First-principles data

[HSEsol] Hg4CdSe5 [I-4m2]: calculated density = 7.69 g/cm³, energy above the convex hull of competing phases = 2 meV atom⁻¹
[r2SCAN] BaY2PdO5 [P4/mbm]: calculated density = 6.68 g/cm³, energy above the convex hull of competing phases = 5 meV atom⁻¹, atomization energy per atom = 6.13 eV per atom